DFT results

[DD-PBE0 + transition-state theory with r²SCAN prefactors] oxygen vacancy (V_O) in amorphous gallium zinc oxide with Ga:Zn = 5:1, simulation cell of 174 atoms, sample ID 4 (remark: a learned potential made the glass; not checked against measurements): log10 of the defect's diffusivity in cm²/s (at 100 °C, Fermi level at the conduction band minimum, with trapping at charge 0) = -52.4, log10 of the defect's diffusivity in cm²/s (at 200 °C, Fermi level at the conduction band minimum, with trapping at charge 0) = -41.3, log10 of the defect's diffusivity in cm²/s (at 300 °C, Fermi level at the conduction band minimum, with trapping at charge 0) = -34.0, log10 of the defect's diffusivity in cm²/s (at 400 °C, Fermi level at the conduction band minimum, with trapping at charge 0) = -28.9
[RPBE//r²SCAN+rVV10] fluorinated wurtzite ZnO(10-10), with 11.9 F per nm², reaction Zn* + DME(g) → Zn(DME)* (DME = 1,2-dimethoxyethane) at a top Zn atom (originally bonded to 4 F and 1 O), 1.34 nm² cell (remark: not checked against measurements; the surface is metastable, as it has a lower form): reaction energy of the ligand's uptake = -0.03 eV
[CCSD(T)//ωB97X-D3(BJ)] gas-phase bond fission of ScCl3(AsH3) yielding ScCl2(AsH3) + Cl (remark: not checked against measurements): bond dissociation energy at 0 K = 5.51 eV
[HSE06] zircon-type HfSiO4, oxygen divacancy, ground-state configuration in each charge state (remark: the supercell may bias an open shell's anisotropy; not checked against measurements): change in formation energy at a hydrostatic volume change of -1.5% (charge +1, Fermi level at the valence band top) = -72 meV, change in formation energy at a hydrostatic volume change of +1.5% (charge +1, Fermi level at the valence band top) = 56 meV, change in formation energy at -2% biaxial strain in the (001) plane (charge +1, Fermi level at the valence band top) = -36 meV, change in formation energy at +2% biaxial strain in the (001) plane (charge +1, Fermi level at the valence band top) = -55 meV, change in formation energy at -1% strain under uniaxial stress along [100] in the most favourable orientation (charge +1, Fermi level at the valence band top) = -30 meV, change in formation energy at +1% strain under uniaxial stress along [100] in the most favourable orientation (charge +1, Fermi level at the valence band top) = -46 meV
[PBE0-D3(BJ)] gas-phase reaction SnMe3(NEtMe) → SnMe3 + NEtMe (remark: not checked against measurements): bond dissociation enthalpy at 298 K = 249.0 kJ/mol, reaction entropy at 298 K and 1 bar = 190 J/(mol K)
[optB86b-vdW on r²SCAN geometries] Ti (P63/mmc, no. 194), interstitial Co (Co_i) diffusion (remark: not checked against measurements; a lower path may be missing; activation energies built on it missed their lab check): migration barrier (along [001]) = 0.05 eV, upper bound on the migration barrier (in all three dimensions) = 0.10 eV
[PBEsol + defect scattering theory] ZrAl3 (I4/mmm, no. 139), Al on the Zr site, Al3Zr-type structure (remark: not checked against measurements): residual resistivity in the dilute limit (averaged over directions) = 36.4 μΩ cm per at.%
[ωB97X-D3(BJ)] gaseous RuClBr⁺, quartet, cation of: bromochlororuthenium: zero-point energy = 0.058 eV
[RPBE on rescaled r²SCAN geometries] TiSi2 (Fddd, no. 70), He bound to the Ti vacancy (remark: not checked against measurements): log10 of the vacancies per host atom needed to trap half of the He (100 °C) = -36.7, log10 of the vacancies per host atom needed to trap half of the He (400 °C) = -20.2, log10 of the vacancies per host atom needed to trap half of the He (800 °C) = -12.5
[HSE06] Si-I, Mn on a lattice site, charge +1, spin 1, about Td symmetry, nucleus: Si with 4 Si at 2.36 Å, 7.69 Å from the atom with the most spin, mean of 12 alike (remark: may be spin-contaminated): net spin on the atom (in its Voronoi cell) = -0.011 electrons, net p spin on the atom (in its PAW sphere) = -0.005 electrons
[ωB97M-V without VV10//ωB97X-D3(BJ)] gaseous VO(NH2)2, name: diamidooxovanadium (remark: not checked against measurements): mean static electronic polarizability = 8.56 Å³
[ωB97M-V with measured sublimation enthalpies and rev-vdW-DF2's formation energy of the solid] the reaction NiCp2(g) + SiH4(g) → NiSi(s) + 2 CpH(g) + H2(g) (remark: this method missed its lab check): reaction enthalpy at 298 K = -1.95 eV
[CCSD(T)//ωB97X-D3(BJ)] reaction of SiH3N(CH3)2 with SiHCl3 to form CH3N(CH3)SiH2SiCl3 and H2 in the gas phase (remark: not checked against measurements): reaction enthalpy at 298 K = 5.8 kJ/mol
[r²SCAN+rVV10 on rescaled r²SCAN geometries] IrO2 (P42/mnm), F trapped at a vacancy of O, F next to 3 Ir and 1 O (remark: not checked against measurements): binding energy of interstitial F to the vacancy (positive if they attract, without zero-point energy) = 5.29 eV, binding energy of interstitial F to the vacancy (positive if they attract, with zero-point energy from r2SCAN) = 5.30 eV
[r²SCAN+rVV10//rev-vdW-DF2] H2(ads) on the mixed Sc–Si termination of ScSi(010) (unit cell edges c < a < b) (remark: the same calculation in rev-vdW-DF2 missed its lab check): adsorption energy (negative if bound) = -0.24 eV
[HSE06 on r²SCAN geometries] GaAs (P63mc, no. 186), (0001) I1 intrinsic stacking fault, image separation of 49 Å (remark: a shift away from the gap comes only from the repetition; may be wrong, to judge by measurements): calculated band gap narrowing = -0.001 eV, valence band edge relative to the perfect crystal's = -0.006 eV, conduction band edge relative to the perfect crystal's = -0.005 eV
[r²SCAN + Landauer transport] Σ13 (431)[-111] symmetric tilt grain boundary in CsCl-type RuAl (remark: this method missed its lab check on pure metals' clean boundaries): specific resistance of one spin channel alone (spin up) = 2.33 fΩ m², specific resistance of one spin channel alone (spin down) = 2.63 fΩ m²
[ωB97M-V//ωB97X-D3(BJ)] gas-phase bond fission of ClO3 yielding ClO2 + O (remark: not checked against measurements): bond dissociation energy at 0 K = 1.51 eV
[rev-vdW-DF2 on r²SCAN+rVV10 geometries] hydrogenated amorphous silicon carbide (SiC:H) with 42% H (modelled as Si40C44H60), reaction Si-CH3 + H2O → Si-OH + CH4 of one molecule with one Si-CH3 bond, mean over 3 typical bonds (remark: barely checked against measurements; the glass is a bond-switching model; probably about 0.2 eV too low, to judge by coupled cluster on molecules): transition-state energy (relative to the free gas and the empty glass) = 2.17 eV, activation barrier (from the molecule's lowest state beside the bond) = 2.30 eV
[r²SCAN + transition-state theory] V_O defect in amorphous In-Ga-Zn oxide, In/Ga/Zn = 3/1/1, simulation cell of 168 atoms, sample ID 8 (remark: a learned potential made the glass; not checked against measurements): log10 of the defect's diffusivity in cm²/s (charge +2, at 100 °C) = -20.6, log10 of the defect's diffusivity in cm²/s (charge +2, at 200 °C) = -16.7, log10 of the defect's diffusivity in cm²/s (charge +2, at 300 °C) = -14.2, log10 of the defect's diffusivity in cm²/s (charge +2, at 400 °C) = -12.5
[rev-vdW-DF2//r²SCAN+rVV10] (0001) surface of fluorinated α-Al2O3, 15.3 F atoms/nm², reaction Al(OH)* + F* + H2O(g) → Al(OH)2* + HF(g) at a top Al atom (originally bonded to 3 O and 3 F), in-plane supercell area: 1.37 nm2 (remark: not checked against measurements): reaction energy of the ligand's uptake = 0.29 eV
[ωB97M-V/SMD//B3LYP-D4 with no outer waters] [Te(OH)6]⁰(aq), octahedral, S = 0: lowest Wiberg bond order from Te to hydroxide = 0.60, highest Wiberg bond order from Te to hydroxide = 0.62
[HSE06] InGaZnO4 (P2/m), Li on Zn's site next to Sn on In's site, with its cations ordered, in its lowest form at each charge (remark: not checked against measurements): relaxation volume (charge 0) = -4.1 Å³, slope of the formation energy with tensile biaxial strain in the (001) plane (charge 0) = 55 meV/%, slope of the formation energy with tensile strain under uniaxial stress along [100] (charge 0) = 16 meV/%
[transition-state theory on ωB97M-V//r²SCAN+rVV10] OH-terminated amorphous HfO2 (6.7 OH nm⁻²), SnCl4 adsorbed, 1.19 nm² periodic slab model (remark: not checked against measurements; one patch of a glass that a learned potential made): Arrhenius activation energy of molecular desorption (250 °C) = 2.06 eV, log10 of the rate constant of molecular desorption in s⁻¹ (150 °C) = -6.7, log10 of the rate constant of molecular desorption in s⁻¹ (250 °C) = -1.9, log10 of the rate constant of molecular desorption in s⁻¹ (350 °C) = 1.2, log10 of the rate constant of molecular desorption in s⁻¹ (450 °C) = 3.5